At the optB88-vdW on rev-vdW-DF2 geometries level, an ordered monolayer of the carboxylic acid C13H10O2 (R-COOH → RCOO* + ½ H2, R = biphenyl-4-yl) on unmodified cobalt (0001) (3.81 molecules per nm², 2 per cell) (remark: not checked against measurements; uncertain by about 0.2 μB) shows a coating-induced spin moment change of the ferromagnetic slab of -0.1 μB per molecule.
According to PBEsol on rescaled r2SCAN geometries, the I interstitial in RuAl (Pm-3m, no. 221) (I takes a site of Al and pushes that atom out, under 1 bar of I2, if no compound forms) (remark: not checked against measurements; the lowest interstitial has a host atom off its site, which may take a high barrier to reach; the small cell strains the interstitial, raising its energy) has a log₁₀ solubility of I (I/host atomic ratio) at 100 °C of -109.7, a log₁₀ solubility of I (I/host atomic ratio) at 400 °C of -62.8 and a log₁₀ solubility of I (I/host atomic ratio) at 800 °C of -41.0.
At the optB88-vdW on rev-vdW-DF2 geometries level, an ordered monolayer of the alcohol C4H10O (R-OH → RO* + H*, R = butyl, H* on a surface anion) on bare (10-10) surface of AlN (3.24 molecules per nm², 1 per cell) (remark: this kind of calculation missed its lab check; such changes were mostly too negative) shows a work function shift ΔΦ on coating (vacuum-level step, excluding band bending) of -0.34 eV.
According to PBEsol on rescaled r2SCAN geometries, the P interstitial in CoSi2 (Fm-3m, no. 225) (P takes a site of Co and pushes that atom out, under 1 bar of P2, if no compound forms) (remark: not checked against measurements) has a log₁₀ solubility of P (P/host atomic ratio) at 100 °C of -2.1, a log₁₀ solubility of P (P/host atomic ratio) at 400 °C of -3.1 and a log₁₀ solubility of P (P/host atomic ratio) at 800 °C of -3.5.